Computed values

When the reaction Ir(acac)(CO)₂* → Ir(CO)₂* + acac* on Ir(111) precovered with 5.0 C₂H₅ per nm² (1.61 nm² cell, acac: acetylacetonate) is calculated with optB88-vdW//rev-vdW-DF2 (remark: the same calculation in rev-vdW-DF2 missed its lab check on clean surfaces' barriers; DFT didn't follow the whole path), the activation energy from the adsorbed reactant is 3.25 eV, the TS energy vs. gas-phase reactant is 1.84 eV and the change in apparent activation energy relative to the clean surface, both measured from the gas phase is 3.63 eV.
When the reaction CH3OH* → CH3* + OH* on Ru(0001) precovered with 3.1 Me-amd per nm² (1.59 nm² cell, Me-amd: N,N'-dimethylacetamidinate) is calculated with r2SCAN+rVV10//rev-vdW-DF2 (remark: the same calculation in rev-vdW-DF2 missed its lab check on clean surfaces' barriers; the barrier may be too low, as DFT didn't follow the whole path), the activation energy from the adsorbed reactant is 1.43 eV, the reverse activation barrier from the separately adsorbed products is 2.49 eV and the TS energy vs. gas-phase reactant is 1.08 eV.
When the reaction SiBr₃CH₃* → SiBr₃* + CH₃* on Mo/Si-terminated tetragonal MoSi₂(110) is calculated with optB88-vdW//rev-vdW-DF2 (remark: the same calculation in rev-vdW-DF2 missed its lab check), the activation energy from the adsorbed reactant is 1.73 eV and the TS energy vs. gas-phase reactant is -0.60 eV.
When the CH₃CH(CH₃)NC(CH₂)NCH(CH₃)CH₃* → CH₃CH(CH₃)NC(CH₂)NC(CH₃)CH₃* + H* step on a η2-CuAl(001) slab with Al/Cu termination, Miller indices referred to axes b < c < a is calculated with rev-vdW-DF2 (remark: this method missed its lab check), the activation energy from the adsorbed reactant is 1.27 eV.
We ran RPBE//rev-vdW-DF2 on F transfer from Al(CH₃CH(CH₂)CH₃)F* to the Al-terminated D023-ZrAl₃(110) surface, forming Al(CH₃CH(CH₂)CH₃)* + F* and found that its activation energy from the adsorbed reactant is 0.33 eV.
When the reaction AlH2(acac)* → AlH(acac)* + H* on Mo(110) (acac: acetylacetonate) is calculated with r2SCAN+rVV10//rev-vdW-DF2 (remark: the same calculation in rev-vdW-DF2 missed its lab check), the activation energy from the adsorbed reactant is 0.07 eV and the TS energy vs. gas-phase reactant is -3.86 eV.
We ran rev-vdW-DF2 on the reaction Rh(MeCp)(chd)* → Rh(chd)* + (MeCp)* on Rh(211) precovered with 7.9 O per nm² (1.78 nm² cell, chd: 1,3-cyclohexadiene) (remark: this method missed its lab check on clean surfaces' barriers; the layer rearranges into a higher form than its reference, and a lower one may exist; an adsorbate's ring lies on the surface, and has nearly left its metal) and found that its activation energy from the adsorbed reactant is 0.29 eV.
When hydrogen transfer from CH₃OH* to the Sc/Si-terminated ScSi(010) surface (c < a < b axis convention) to give CH₂OH* and H* is calculated with RPBE//rev-vdW-DF2, the activation energy from the adsorbed reactant is 1.38 eV and the TS energy vs. gas-phase reactant is 0.90 eV.
When CH₃C* dissociation to CH₂C* + H* on the HfN(100) surface exposing both Hf and N is calculated with optB88-vdW//rev-vdW-DF2 (remark: the same calculation in rev-vdW-DF2 missed its lab check), the activation energy from the adsorbed reactant is 0.66 eV.
We ran rev-vdW-DF2 on the transfer of one hydrogen atom from NH₃* to the surface, leaving NH₂*, on CoAl(110) (Al/Co-terminated, 6.6 preadsorbed AlCl/nm²) (surface cell area 0.91 nm²) (remark: this method missed its lab check on clean surfaces' barriers) and found that its activation energy from the adsorbed reactant is 1.04 eV, its reverse activation barrier from the separately adsorbed products is 1.22 eV and its change in apparent activation energy relative to the clean surface, both measured from the gas phase is 0.22 eV.
We ran rev-vdW-DF2 on the reaction Ru(acac)3* → Ru(acac)2* + acac* on Al/Ru-terminated RuAl(110) (acac: acetylacetonate) (remark: this method missed its lab check) and found that its activation energy from the adsorbed reactant is 0.38 eV and its TS energy vs. gas-phase reactant is -3.61 eV.
When the reaction ScI3* → ScI2* + I* on Al/Sc-terminated Al3Sc(111) precovered with 5.2 C2H5 per nm² (1.16 nm² cell) is calculated with RPBE//rev-vdW-DF2 (remark: the layer rearranges into a higher form than its reference, and a lower one may exist; getting through the layer probably has a higher barrier; only an estimate, as no saddle converged), the activation energy from the adsorbed reactant is 2.28 eV and the TS energy vs. gas-phase reactant is 2.06 eV.
We ran optB88-vdW//rev-vdW-DF2 on the dissociation of adsorbed HI into adsorbed H and I on Si/Ti-terminated Ti₅Si₃(0001) (remark: the same calculation in rev-vdW-DF2 missed its lab check; the program warned about an electronic state; the saddle is mainly another motion than the bond's breaking) and found that its activation energy from the adsorbed reactant is 0.04 eV and its TS energy vs. gas-phase reactant is -0.79 eV.
When the dissociation step Mo(NH₂)(PF₃)₂(ad) → Mo(NH₂)(PF₃)(ad) + PF₃(ad) on β-Mo₂N(001) with mixed Mo/N termination is calculated with optB88-vdW//rev-vdW-DF2 (remark: the same calculation in rev-vdW-DF2 missed its lab check; an earlier saddle may be higher; only an estimate, as no saddle converged), the activation energy from the adsorbed reactant is 0.24 eV.
When the reaction Ni(iPr-amd)2* → Ni(iPr-amd)* + iPr-amd* on Al/Ni-terminated NiAl(110) precovered with 3.0 C2H5 per nm² (1.64 nm² cell, iPr-amd: N,N'-diisopropylacetamidinate) is calculated with rev-vdW-DF2 (remark: this method missed its lab check on clean surfaces' barriers; the surface itself rearranges; DFT didn't follow the whole path), the activation energy from the adsorbed reactant is 0.42 eV.
When the reaction Al(N(CH3)2)2(acac)* → Al(N(CH3)2)(acac)* + N(CH3)2* on Al-terminated Ni2Al3(10-11) (acac: acetylacetonate) is calculated with r2SCAN+rVV10//rev-vdW-DF2 (remark: the same calculation in rev-vdW-DF2 missed its lab check), the activation energy from the adsorbed reactant is 0.63 eV and the TS energy vs. gas-phase reactant is -3.22 eV.
When SiH₃Cl* dissociation into SiH₃* and Cl* on Si-terminated CoSi₂(111) with 5.4 preadsorbed Co atoms per nm² (surface cell area 1.12 nm²) is calculated with RPBE//rev-vdW-DF2 (remark: an adsorbed state may be short-lived; it may split as it lands; the barrier may be too low, as DFT didn't follow the whole path), the activation energy from the adsorbed reactant is 0.53 eV.
When the reaction AlH(CH3)2* → Al(CH3)2* + H* on Al-terminated θ-CuAl2(001) precovered with 1.1 iPr-amd per nm² (1.83 nm² cell, iPr-amd: N,N'-diisopropylacetamidinate) is calculated with rev-vdW-DF2 (remark: this method missed its lab check on clean surfaces' barriers), the activation energy from the adsorbed reactant is 0.48 eV, the reverse activation barrier from the separately adsorbed products is 0.15 eV and the TS energy vs. gas-phase reactant is -1.07 eV.
When the reaction Al(C2H5)3* → Al(C2H5)2* + C2H5* on Al-terminated γ-TiAl(110) precovered with 6.6 I per nm² (surface cell area 1.37 nm²) is calculated with r2SCAN+rVV10//rev-vdW-DF2 (remark: the same calculation in rev-vdW-DF2 missed its lab check on clean surfaces' barriers; the surface itself rearranges; may include a further rebuilding of the surface; only an estimate, as no saddle converged; the slab's lower magnetic state isn't used), the activation energy from the adsorbed reactant is 1.49 eV and the TS energy vs. gas-phase reactant is 0.72 eV.
When the reaction Ni(CH2CHCH2)(Cp)* → Ni(CH2CHCH2)* + (Cp)* on Ni/Si-terminated NiSi(111) precovered with 1.9 (Cp) per nm² (surface cell area 1.54 nm²) is calculated with optB88-vdW//rev-vdW-DF2 (remark: the same calculation in rev-vdW-DF2 missed its lab check on clean surfaces' barriers; a lower path may have been missed), the activation energy from the adsorbed reactant is 0.73 eV and the TS energy vs. gas-phase reactant is -1.44 eV.
When the reaction NbBr5* → NbBr4* + Br* on Si-terminated NbSi2(10-12) precovered with 7.8 Cl per nm² (1.53 nm² cell) is calculated with RPBE//rev-vdW-DF2 (remark: the surface itself rearranges; an adsorbed state may be short-lived; the layer has a lower arrangement that the search missed; the layer rearranges into a higher form than its reference, and a lower one may exist; the reactant is unbound in this method, so this means little), the activation energy from the adsorbed reactant is 1.51 eV.
When the elementary step CHCCHCHCHC* + * → CCHCHCHC* + CH* on Pt(111) is calculated with r2SCAN+rVV10//rev-vdW-DF2 (remark: the same calculation in rev-vdW-DF2 missed its lab check), the activation energy from the adsorbed reactant is 1.06 eV.
We ran rev-vdW-DF2 on WOI₃(a) → WI₃(a) + O(a) on the W(110) facet (remark: this method missed its lab check; further bonds break past the saddle) and found that its activation energy from the adsorbed reactant is 0.18 eV.
We ran rev-vdW-DF2 on the Si₃H₈* → SiH₃SiHSiH₃* + H* elementary reaction on Si-terminated IrSi ((011) facet, axes b < a < c) with an F precoverage of 5.1 per nm² (surface cell area 1.57 nm²) (remark: this method missed its lab check on clean surfaces' barriers; an adsorbed state may be short-lived; it may split as it lands; the saddle is mainly another motion than the bond's breaking) and found that its activation energy from the adsorbed reactant is 0.04 eV.